Calculated properties

Q: What does transition-state theory on optB88-vdW//r2SCAN+rVV10 (no better than guessing on published processes) give for the initial uptake of bis(ethylcyclopentadienyl)ruthenium after the inhibitor (dimethylamino)trimethylsilane (100 Pa; a full layer wherever it stays) on TiN(111), with a full layer of O in the places of the next N, and H on one O in three versus methylated amorphous SiO2 (a model of SiOCH), with 2.8 Si-CH3 and 1.4 OH per nm² (precursor partial pressure 10 Pa) (remark: r2SCAN+rVV10 missed its lab check on sticking probabilities; first steps on ideal surfaces, not a film's selectivity; one patch of a glass that a learned potential made; the limits are for a further step that takes 1 s or no time; the slab may have a lower form; this approach missed its lab check on selectivity; uptake on oxidised TiN is rough)?
A: The lower limit of log10 of the uptake rate on oxidised TiN over that on SiOCH at 150 °C is 12.2 and the upper limit of log10 of the uptake rate on oxidized TiN over that on SiOCH at 150 °C is 24.5.